Crystal, Symmetry, Theory, Remark, Result
Ni2Rb2F9, Cm, r2SCAN+U, the magnetic order is undecided, total magnetic moment per atom 0.08 μB/atom
LiBeBO3, Cc, HSE06, -, calculated direct band gap 8.48 eV